α-AlF3(01-12) at its sixfold-coordinated site, reaction Al* + 3 F* + 3 CH4(g) → Al vacancy + Al(CH3)3(g) + 3 HF(g) at a top Al atom (originally bonded to 6 F), cell area 1.92 nm² / RPBE//r²SCAN+rVV10 (remark: r2SCAN+rVV10 missed its lab check on which materials etch) / ΔE_rxn per atom removed (overall reaction): 8.93 eV
amorphous form of ZrF4, reaction Zr* + 4 F* + 2 PMe3(g) → Zr vacancy + ZrF4(PMe3)2(g) at a top Zr atom (originally bonded to 6 F), cell area 1.39 nm² / ωB97M-V//r²SCAN+rVV10 (remark: not checked against measurements; one site of one small amorphous model) / ΔE_rxn per atom removed (overall reaction): 1.40 eV